Computed values

[PBEsol] ZrCoNiZn in F222 (remark: doubtful: it relaxed to a cell whose proportions differ from the given one's by over 8%): mean density of states in a window of roughly ±0.2 eV centred on EF = 0.760 states/eV per atom, mean Fermi speed = 3.138 10⁵ m/s
[GFN1-xTB (tight binding)] CdAg2Br2I2 in P1: bulk modulus = 12 GPa
[LDA] ScMgS2 in R-3m: cell volume per atom = 16.8 Å3/atom
[SCC-DFTB+LJ (tight binding)] C10H18 in P21/c, at 2 GPa: electron effective mass = 1.81 mₑ